First-principles data

Ga1 H2 K1 (Cmcm, orthorhombic), neutral missing H atom (V_H), H-rich by r²SCAN => defect formation energy 1.01 eV
Ba3Sc4O9 (R-3m), (01-12) surface, ending in O over Ba, from the bulk band edges by r²SCAN => ionization energy 4.46 eV
CuMg4O5 (C2/m), (010) surface, ending in CuMg4O5 over CuMg4O5 by r²SCAN => surface energy per unit area 1.08 J/m^2
ScMg2Ag (F-43m), (111) surface, ending in Mg over Mg and Ag by r²SCAN => work function Φ 2.93 eV